amorphous InZnO_x (In/Zn = 2/1), nearest metal to an H on metal at an O vacancy holding one H (charge +1)
functional: r2SCAN ΔSCF
remark: not checked against measurements; a learned potential made the glass; some sites aren't minima in HSE06; some sites include a lasting rearrangement of the glass
scatter (1σ) of the core-level In 3d binding-energy shift (over 17 sites where that is In): 0.25 eV

amorphous phase of In-Ga-Zn-O with 2:1:3 cation stoichiometry, nearest metal to an H on metal at an O vacancy holding two H (charge +2)
functional: r2SCAN ΔSCF
remark: not checked against measurements; a learned potential made the glass; some sites include a lasting rearrangement of the glass
scatter (1σ) of the core-level In 3d binding-energy shift (over 4 sites where that is In): 0.14 eV